DFT results

## N on Si's site with added H near the interface of nitrided SiO2 on Si(001), in the silicon, 2.6 Å away from interface 1
DFT (r2SCAN) results
remark: one site in one model; one charge is only metastable; the passivant doesn't stay bonded at the defect; includes a wider rearrangement of the stack; the same calculation in HSE06 missed its lab check
transition level above valence band of Si (+2/+1): -0.25 eV

## V_O+OH defect near the interface of a Si4O5N2 layer on Si(001), a-Si4O5N2 side of interface 1, d = 0.3 Å
HISS results
remark: one site in one model; a lower structure may be missing; a nearby site is lower; a lower state of another sort isn't counted; its depth differs with its charge; the same calculation in HSE06 missed its lab check
transition level above valence band of Si (+1/0): 0.30 eV

## Si monovacancy near the interface between HfO2 and Si(001), 3.0 Å into the Si from interface 2, the lower (001) face of Si against HfO2, at a site bonded to 4 Si
TASK results
remark: one site in one model; one charge is only metastable; a nearby site is lower; a lower state of another sort isn't counted; not converged with the cell's size; the same calculation in HSE06 missed its lab check
transition level above valence band of Si (+2/+1): -0.33 eV